When a Cu substitutional on Zn in ZrAgZn<sub>2</sub> (space group P4/mmm) (site fraction 1/16) is calculated with r²SCAN, the substitutional energy is 0.4 eV.

When P substituting for N in ZrTiN (space group Pmmn) (1 in 8) is calculated with AM05 (remark: doubtful: it includes the strain energy of another functional's geometry), the substitutional energy is 2.6 eV.

When a Ru substitutional on Co (site 1 of 4) in Sc<sub>3</sub>Co<sub>8</sub>Sn (space group P3m1) (site fraction 1/24) is calculated with MACE-MPA-0 (machine-learned potential), the substitutional energy is 0.0 eV.

We ran optB86b-vdW on a Ta substitutional on W in VWCr<sub>2</sub> (space group P4/mmm) (site fraction 1/8) (remark: doubtful: it includes the strain energy of another functional's geometry) and found that its substitutional energy is 0.1 eV.

When a Si substitutional on Al in Ta<sub>2</sub>NiAl<sub>3</sub> (space group R-3m) (site fraction 1/12) is calculated with r²SCAN+SOC, the substitutional energy is -0.4 eV.

When a S substitutional on O (next to 1 Ti) in potassium dititanate (space group C2/m) (site fraction 1/20) is calculated with r²SCAN+D3(BJ) (remark: doubtful: it includes the strain energy of another functional's geometry), the substitutional energy is 2.4 eV.

When a Pb substitutional on Cu (site 1 of 2) in enargite (Cu<sub>3</sub>AsS<sub>4</sub>) (site fraction 1/12) is calculated with BEEF-vdW (remark: doubtful: it includes the strain energy of another functional's geometry), the substitutional energy is 0.5 eV.

We ran TM on a P substitutional on Si (site 2 of 2) in BaSrMg<sub>2</sub>Si<sub>2</sub> (space group P4mm) (site fraction 1/16) (remark: doubtful: it includes the strain energy of another functional's geometry) and found that its substitutional energy is -1.2 eV.

We ran rMS-RPBEl on a Zr substitutional on Nb (site 3 of 3) in Nb<sub>3</sub>WV<sub>2</sub>C<sub>6</sub> (space group Pm) (site fraction 1/6) (remark: doubtful: it includes the strain energy of another functional's geometry) and found that its substitutional energy is -0.7 eV.

When a Ga substitutional on In (8-fold site) in La<sub>3</sub>Zn<sub>8</sub>In<sub>3</sub> (space group C2/m) (site fraction 1/6) is calculated with GGA-PBEsol, the substitutional energy is -0.1 eV.

We ran r²SCAN on a W substitutional on Ti in Zr<sub>3</sub>Ti<sub>2</sub>Sb<sub>3</sub> (space group P6<sub>3</sub>/mcm) (site fraction 1/8) and found that its substitutional energy is 2.1 eV.

We ran r²SCAN+SOC on Li substituting for Mg (site 2 of 3) in Ba2Mg4InGa3 (space group P-4m2) (1 in 16) and found that its substitutional energy is 0.4 eV.

We ran GGA-PBEsol on a Mo substitutional on In in NaCl-type indium arsenide (site fraction 1/16) (remark: doubtful) and found that its substitutional energy is 0.4 eV.

We ran MS-B86bl on Al substituting for B (site 1 of 2) in SnB4O7 (space group Pmn21) (1 in 16) (remark: doubtful: it includes the strain energy of another functional's geometry) and found that its substitutional energy is -0.7 eV.

When an Ag substitutional on Pt in Y<sub>2</sub>Pt<sub>2</sub>Sn (space group P4/mbm) (site fraction 1/12) is calculated with BEEF-vdW (remark: doubtful: it includes the strain energy of another functional's geometry), the substitutional energy is 1.6 eV.

When a Ge substitutional on Al in NbWAlC (space group P-3m1) (site fraction 1/8) is calculated with HSE, the substitutional energy is 0.6 eV.